1. Ti₃Ge(110) (space group I4̄): the study of adsorption in BEEF-vdW (on RPBE's structures) BEEF-vdW error estimate for E_ads(O) 0.26 eV
2. CaNbN2 (space group R-3m), (10-14) surface: the study of adsorption in BEEF-vdW (on RPBE's structures) BEEF-vdW error estimate for E_ads(O) 0.33 eV
3. TmPd6Si4 (space group P-6m2), (0001) surface, slab: large: the study of adsorption in BEEF-vdW (on RPBE's structures) BEEF-vdW error estimate for E_ads(O) 0.31 eV
4. L12 ScPd₃(111) (space group Pm3̄m): the study of adsorption in BEEF-vdW (on RPBE's structures) BEEF-vdW error estimate for E_ads(O) 0.23 eV, BEEF-vdW ensemble spread in ΔE_ads(OOH) 0.25 eV, BEEF-vdW error estimate for the adsorption energy of O relative to that of OOH 0.13 eV
5. SrAg₂Si₂(112) (space group I4/mmm): the study of adsorption in BEEF-vdW (on RPBE's structures) BEEF-vdW error estimate for E_ads(O) 0.27 eV, BEEF-vdW ensemble spread in ΔE_ads(OOH) 0.44 eV, BEEF-vdW error estimate for the adsorption energy of O relative to that of OOH 0.27 eV
6. ZrCuSiAs(001) (space group P4/nmm), slab: large: the study of adsorption in BEEF-vdW (on RPBE's structures) BEEF-vdW error estimate for E_ads(O) 0.39 eV
7. L12 Fe₃Ga(111) (space group Pm3̄m): the study of adsorption in BEEF-vdW (on RPBE's structures) BEEF-vdW error estimate for E_ads(O) 0.20 eV
8. Mg₅Ta₃N₈(011̄2) (space group R3̄m): the study of adsorption in BEEF-vdW (on RPBE's structures) BEEF-vdW error estimate for E_ads(O) 0.41 eV